When MoLi2Te3 in Cmc2_1 is calculated with r²SCAN, the volume is 26.2 Å³ per atom.

When Ti3HfO5 in P3 is calculated with r2SCAN+U, the volume is 11.5 Å³ per atom.

When AlGa2Ho4Si2 in C2/m is calculated with r²SCAN, the volume is 21.2 Å³ per atom.

When Co2Fe in I4/mmm is calculated with r²SCAN, the volume is 11.2 Å³ per atom.